Task: estimate the r²SCAN+rVV10 result for SiH3(NiPr2) on Ru(0001) precovered with 0.25 ML O in hcp sites, (2×2) cell (molecular adsorption, coverage 0.99 nm⁻²) (remark: not checked against measurements; at best metastable, as a reacted form is lower in r2SCAN+rVV10).
Answer: adsorption energy (negative if bound) -1.59 eV

Q: What does r²SCAN+rVV10//rev-vdW-DF2 give for ZnI2 (I41/acd) (remark: not checked against measurements)?
A: The formation energy (from solid Zn and I₂ gas) is -0.94 eV/atom.

Task: estimate the r²SCAN on r²SCAN+rVV10 geometries result for a C atom (in a molecule with no bond to the surface; bonded to 2 H and 2 C; one of 2 alike) of intact adsorbed BuNH2 on hydroxylated α-cristobalite SiO2(101) (single silanols, 4.9 OH/nm²) (adsorbed at a surface density of 0.61 × 10¹⁴ per cm²).
Answer: Bader charge of C (ground state) 0.07 e, Bader charge of C (with the core hole, counting its charge) -1.07 e, adsorbate's gain of Bader electrons with the core hole (which overstates the charge transfer) 0.05 and range of the initial-state C 1s shifts over the like atoms (highest less lowest) 0.13 eV

Task: estimate the LDA result for Nd-doped polar orthorhombic HfO2 (Pca2₁) with Nd on 6.25% of cation sites and charge-compensating vacancies on 1.56% of O sites (single-domain (111) epitaxial film at -2% in-plane biaxial strain, single Hf30Nd2O63 SQS, 1 ∥ long axis, 3 ∥ polarization defined relative to the fluorite phase) (remark: not checked against measurements).
Answer: piezoelectric constant d33,f of a clamped film (along its normal) -3.49 pm/V

Task: estimate the harmonic transition-state theory on rev-vdW-DF2 result for Ti(NH2)Br4* → Ti(NH2)Br3* + Br* on N/Ti-terminated TiN(100) (remark: this method missed its lab check on barriers).
Answer: log10 of the forward rate constant in s⁻¹ (200 °C) 7.4, log10 of the forward rate constant in s⁻¹ (300 °C) 8.3, log10 of the forward rate constant in s⁻¹ (400 °C) 8.9 and log10 of the backward rate constant in s⁻¹ (300 °C, per site at unit coverages) 0.5

Q: What does PBE0-D3(BJ)//ωB97X-D3(BJ) give for the reactant complex (RC) for HF + Si(NH2)(OSiH3)3 → NH3 + SiF(OSiH3)3 in the gas phase (singlet; second reactant: a molecular model of an amino group on oxide; surface modeled: silicon oxynitride) (remark: not checked against measurements)?
A: The enthalpy at 298 K relative to the separated reactants is -43.9 kJ/mol.

Task: estimate the r²SCAN+rVV10 result for Sr-substituted m-phase Hf0.75Zr0.25O2 (P21/c) with a Sr cation fraction of 6.25% and a compensating O-vacancy fraction of 3.12% (zero pressure, one Hf23Zr7Sr2O62 SQS).
Answer: mean static permittivity (at fixed strain) 18.0, lowest principal static permittivity (at fixed strain) 15.1, middle principal static permittivity (at fixed strain) 19.0 and highest principal static permittivity (at fixed strain) 19.8

Task: estimate the r²SCAN result for an In atom (bonded to 6 O; 2.58 Å from the defect) at interstitial H (charge +1; as a hydroxyl; nearest metals Zn at 2.3 Å, In at 2.6 Å, In at 2.6 Å, Zn at 2.6 Å and In at 3.0 Å) in amorphous In-Ga-Zn oxide (In:Ga:Zn = 4:2:3) (remark: not checked against measurements; a learned potential made the glass; the structure isn't a minimum in HSE06; includes a lasting rearrangement of the glass; without the cell's charged background, about 0.2 eV higher per unit of positive charge; with the core hole its sign may differ).
Answer: initial-state In 1s binding-energy shift (relative to its element's mean in the defect-free film) 0.20 eV and initial-state In 1s binding-energy shift (relative to the same atom without the defect) 0.11 eV

Task: estimate the rev-vdW-DF2//r²SCAN+rVV10 result for the reaction Ru(PhEt)(Et-chd) → Ru(PhEt)* + Et-chd (Ru(PhEt)(Et-chd) = (1-ethyl-1,4-cyclohexadiene)(ethylbenzene)ruthenium) on amorphous Al2O3 with 7.2 OH per 100 Å² of surface (A = 1.11 nm² per cell) (remark: not checked against measurements; one patch of a glass that a learned potential made; the slab has a lower form).
Answer: reaction energy (from the separated reactants to the separated products) 1.84 eV

Task: estimate the r²SCAN result for a Ga atom (bonded to 4 O; 3.51 Å from the defect) at interstitial H (charge +1; as a hydroxyl; nearest metals Ga at 2.3 Å, Zn at 2.6 Å, Ga at 2.9 Å, In at 3.1 Å and Ga at 3.2 Å) in In-Ga-Zn oxide (amorphous, 2:2:1 metal atomic ratio) (remark: such values missed their lab check; a learned potential made the glass; includes a lasting rearrangement of the glass).
Answer: quadrupole coupling C_Q of ⁷¹Ga -16.9 MHz and field-gradient asymmetry η 0.66

Q: What does PBEsol ΔSCF on r²SCAN+rVV10 geometries give for a surface Al atom (bonded to 6 Ni and 4 Al, and to Cl of the adsorbate; level with the adsorbate-free surface's top heavy atom) beside reacted Si2Cl6 (split into Cl5Si2 (on Ni) and Cl (on Al and Ni)) on pristine NiAl(110) (adsorbed at a surface density of 1.08 × 10¹⁴ per cm²) (remark: its lab check passed, but had no case like this; its calibration, in a metal, may not carry over; other products may be lower)?
A: The core-level Al 2p3/2 binding energy (from the Fermi level, calibrated to one measured line) is 72.96 eV.

Q: What does ωB97M-V//ωB97X-D3(BJ) give for gaseous Zr(O)H2 (name: dihydridooxozirconium) (remark: not checked against measurements)?
A: The vertical ionization energy is 10.32 eV, the adiabatic ionization energy (the cation is rearranged) is 7.35 eV, the vertical electron affinity is 1.18 eV, the adiabatic electron affinity is 1.31 eV and the anion vertical detachment energy is 1.39 eV.

Q: What does r²SCAN-D4//ωB97X-D3(BJ) give for the Cu(CO) + Cl⁺ + 2e⁻ channel in the electron ionization of gas-phase CuCl(CO) (remark: not checked against measurements)?
A: The thermochemical threshold energy at 0 K is 18.11 eV.

Q: What does r²SCAN-D4//ωB97X-D3(BJ) give for the reaction GeH3(OH)(g) + e⁻ → GeH3(g) + OH⁺(g) + 2e⁻ (remark: not checked against measurements)?
A: The thermochemical threshold energy at 0 K is 17.06 eV.

Task: estimate the r²SCAN+rVV10//rev-vdW-DF2 result for the reaction CHCHCHCHCHO* + O* → CHCHCHCCHO* + OH* on the Cu(111) surface (remark: not checked against measurements).
Answer: reaction energy (each species adsorbed separately) 0.02 eV

Task: estimate the r²SCAN result for Ge migration by the interstitial mechanism in anatase TiO2 (I41/amd) (path: the lowest for long-range travel, charge +4) (remark: not checked against measurements).
Answer: migration barrier at a hydrostatic volume change of -1.5% 1.320 eV, migration barrier at a hydrostatic volume change of +1.5% 1.362 eV, migration barrier at -2% biaxial strain in the (001) plane 1.352 eV, migration barrier at +2% biaxial strain in the (001) plane 1.338 eV, migration barrier at -1% strain under uniaxial stress along [100] in the most favourable orientation 1.321 eV and migration barrier at +1% strain under uniaxial stress along [100] in the most favourable orientation 1.320 eV

Q: What does r²SCAN+rVV10 give for a short-circuited W(110)/Hf0.5Zr0.5O2(001)/W(110) capacitor with a polar Pca2_1 film (8 cation planes thick, ordered alloy, bcc W strained to fit the film, abrupt single-domain model, polarization counted from cubic fluorite, with 1 O added for each outermost cation at its top interface, polarized away from the top interface) (remark: not checked against measurements)?
A: The out-of-plane polarization in the film's middle as a share of the bulk's is 99 %.

Task: estimate the HSE06+rVV10 on r²SCAN+rVV10 geometries result for Au single atom on pristine 1H-phase WS2 monolayer, free-standing (adsorption site, 81-atom periodic sheet).
Answer: highest filled level relative to the vacuum (on the atom's side) -5.18 eV and lowest empty level relative to the vacuum (on the atom's side) -4.03 eV

Task: estimate the rev-vdW-DF2 result for CH2CHCH adsorbed on Mo(110) (remark: this method missed its lab check).
Answer: formation energy (against CH4(g) and H2(g)) 1.44 eV

Q: What does RPBE on rescaled r²SCAN geometries give for hydrogen interstitial migration in rhodium silicide (RhSi) (Pnma, No. 62) (remark: not checked against measurements)?
A: The migration barrier for diffusion along [010] (without zero-point energy) is 0.38 eV and the migration barrier for diffusion along [010] (with zero-point energy from r2SCAN) is 0.42 eV.

Task: estimate the r²SCAN+rVV10 result for W:HfO2, tetragonal P42/nmc, 6.25% cation-site substitution with 3.12% cation-site vacancies as charge compensation (zero pressure, one Hf29W2O64 SQS) (remark: this method missed its lab check; the tetragonal cell is distorted, and is tetragonal only on average; the cell is held, and may deform if free).
Answer: mean static permittivity (at fixed strain) 31.8, lowest principal static permittivity (at fixed strain) 21.2, middle principal static permittivity (at fixed strain) 31.2 and highest principal static permittivity (at fixed strain) 42.8

Task: estimate the a collision-limit estimate on CCSD(T)//PBE0-D3(BJ) result for the gas-phase reaction [GaCl2(NH2)]2 → 2 GaCl2(NH2) (remark: not checked against measurements).
Answer: log10 of an upper bound on the high-pressure rate constant in s⁻¹ (200 °C) -4.8, log10 of an upper bound on the high-pressure rate constant in s⁻¹ (300 °C) -0.2 and log10 of an upper bound on the high-pressure rate constant in s⁻¹ (400 °C) 3.0

Task: estimate the RPBE on r²SCAN+rVV10 geometries result for a short-circuited Ru(0001)/Hf0.5Zr0.5O2(111)/Ru(0001) capacitor with a polar Pca2_1 film (6 cation planes thick, ordered alloy, hcp Ru strained to fit the film, abrupt single-domain model, polarization counted from cubic fluorite, with Al in place of all the outermost cations and 1/2 O removed for each outermost cation at its top interface, at the bottom electrode) (remark: the same calculation in r2SCAN+rVV10 missed its lab check; includes any change in the interface's bonding).
Answer: change in the electron barrier on polarization switching (pointing away from the electrode minus toward it) -0.16 eV

Q: What does RPBE on r²SCAN+rVV10 geometries give for single hafnium adatom on suspended monolayer GaS without defects (remark: the same calculation in r2SCAN+rVV10 missed its lab check; may not be converged; a lower state that displaces an atom of the sheet isn't counted)?
A: The binding energy (at its deepest site, against the free atom, positive if bound) is 2.24 eV.